Simulation summary

compound & space group & case & method & remark & calculated electronic gap between occupied and empty levels [eV] & M$_{tot}$ per cell [μ_B] & highest spin moment of any atom [μ_B] \\
\hline
TlCrOsO$_6$ & P312 & neutral interstitial Tl, periodic cell with 27 atoms & HSE06 & doubtful: the moment doesn't fit the electron count, so bands are partly filled on this k-mesh & 0.000 & 11.25 & 2.646 \\
Ba$_2$UCu$_2$Se$_5$ & C2/m & P on the Se site (site 3 of 3), 1/15 substitution & HSE03 & doubtful: the moment doesn't fit the electron count, so bands are partly filled on this k-mesh & 0.000 & 6.499 & 2.046 \\